| Compound | System | Method | Remark | Thermochemical threshold E_th(0 K) [eV] |
|---|---|---|---|---|
| gas-phase dissociative ionization e⁻ + SnCl3(NHtBu) → SnCl2(NHtBu) + Cl⁺ + 2 e⁻ | - | B2GP-PLYP-D3(BJ)//ωB97X-D3(BJ) | not checked against measurements | 16.39 |
| EI fragmentation PtI + e⁻ → I⁺ + Pt + 2e⁻ in the gas phase | - | B2GP-PLYP-D3(BJ)//ωB97X-D3(BJ) | not checked against measurements; includes a large, rough spin-orbit shift; a ground state's spin is unsure | 12.81 |
| gas-phase ion-pair formation e⁻ + SnHMe → SnH⁺ + CH3⁻ + e⁻ | - | r2SCAN-D4//ωB97X-D3(BJ) | not checked against measurements | 9.71 |
| the gas-phase dissociative ionization e⁻ + SiF(NHMe) → Si(NHMe) + F⁺ + 2 e⁻ | - | B2GP-PLYP-D3(BJ)//ωB97X-D3(BJ) | not checked against measurements | 23.63 |
| gas-phase dissociative electron attachment e⁻ + MeNHNH2 → NH2NHCH2 + H⁻ | parent molecule: methylhydrazine | B2GP-PLYP-D3(BJ)//ωB97X-D3(BJ) | not checked against measurements | 3.32 |
| gas-phase dissociative electron attachment e⁻ + GaMe2(NMe3) → GaMe2⁻ + NMe3 | - | PBE0-D3(BJ)//ωB97X-D3(BJ) | not checked against measurements | -0.17 |
| gas-phase dissociative ionization e⁻ + GaMe(hfac) → GaMe⁺ + hfac + 2 e⁻ | hfac: hexafluoroacetylacetonato | ωB97M-V//ωB97X-D3(BJ) | not checked against measurements | 11.06 |
| gas-phase dissociative electron attachment e⁻ + LuMe2 → LuMe + CH3⁻ | - | PBE0-D3(BJ)//ωB97X-D3(BJ) | not checked against measurements | 2.27 |
| the gas-phase dissociative electron attachment e⁻ + WOBr3 → WOBr2 + Br⁻ | - | r2SCAN-D4//ωB97X-D3(BJ) | not checked against measurements; a ground state's spin is unsure | 0.03 |
| dissociative attachment process e + FeOCl2 → O⁻ + FeCl2 in the gas phase | - | CCSD(T)//ωB97X-D3(BJ) | not checked against measurements; some of this molecule's thresholds have a large triples correction | 1.03 |
| gas-phase DEA pathway of InO(OH) with InO⁻ as the ionic fragment and OH as the neutral fragment | - | B2GP-PLYP-D3(BJ)//ωB97X-D3(BJ) | not checked against measurements | 0.69 |
| the gas-phase ion-pair formation e⁻ + IrOF3 → IrF3⁺ + O⁻ + e⁻ | - | ωB97M-V//ωB97X-D3(BJ) | not checked against measurements; unsure, as CCSD(T) disagrees; includes a large, rough spin-orbit shift; a ground state's spin is unsure | 13.07 |
| gas-phase dissociative ionization e⁻ + ZnMe(NiPr2) → Zn(NiPr2) + CH3⁺ + 2 e⁻ | - | B2GP-PLYP-D3(BJ)//ωB97X-D3(BJ) | not checked against measurements | 12.98 |
| gas-phase dissociative ionization e⁻ + GeH2(NMe2)2 → GeH2(NMe2)⁺ + NMe2 + 2 e⁻ | - | ωB97M-V//ωB97X-D3(BJ) | not checked against measurements | 9.42 |
| gas-phase dissociative ionization e⁻ + RhCp(NMe3) → Rh(NMe3) + Cp⁺ + 2 e⁻ | - | r2SCAN-D4//ωB97X-D3(BJ) | not checked against measurements | 11.74 |
| CN⁻ formation from gaseous CHF2CN by electron-induced ion-pair dissociation, leaving CHF2⁺ | parent molecule: difluoroacetonitrile | r2SCAN-D4//ωB97X-D3(BJ) | not checked against measurements | 9.64 |